Computed values

| formula | space group | system | theory | remark | enthalpy of formation [eV per atom] |
|---|---|---|---|---|---|
| rhombohedral C5 Ge2 Si6 Sn1 | R3m | - | rev-vdW-DF2 | - | 0.24 |
| rhombohedral Al1 Ga1 In2 O6 | R3 | - | PBE | doubtful: it includes the strain energy of another functional's geometry | -1.91 |
| tetragonal ordered HgBr$_{0.5}$I$_{0.5}$ | I4mm | - | r2SCAN | - | -0.51 |
| trigonal Ga3 In1 S1 Se3 | P3m1 | - | PBE+D3 | doubtful: it includes the strain energy of another functional's geometry | -0.59 |
| hexagonal Ga2 N1 P1 | P-6m2 | - | RPBE | doubtful: it includes the strain energy of another functional's geometry | 0.38 |
| monoclinic Co1 Rh1 | Pm | - | r2SCAN | doubtful: it includes the strain energy of another functional's geometry | 0.05 |
| monoclinic Ge1 N8 Si4 Zr1 | Pm | - | r2SCAN | - | -1.05 |
| tetragonal Nb1 O4 Ti1 | I-4m2 | - | PBEsol | - | -2.88 |
| rhombohedral C3 Ge2 Si5 | R3m | - | r2SCAN | doubtful: it includes the strain energy of another functional's geometry | 0.82 |
| Rb3NbO8 | I-42m | - | r2SCAN | - | -1.57 |
| trigonal ordered Hf$_{0.25}$Zr$_{0.75}$N | P-3m1 | ordered, space group P-3m1, 12% unlike pairs | PBE | - | -1.72 |
| monoclinic Al4 As1 P1 Sb2 | Cm | - | PBEsol | - | -0.27 |
| Pd2Co3Si10 | R-3m | - | PBEsol | - | -0.46 |
| rhombohedral Ag4 Bi1 P1 Sr1 | R3m | - | PBEsol | - | -0.23 |
| Ti2RuSeS2 | C2 | - | PBE | doubtful: it includes the strain energy of another functional's geometry | -0.83 |
| TiGe | R-3m | - | MACE-MPA-0 (machine-learned potential) | doubtful: it includes the strain energy of another functional's geometry | 0.24 |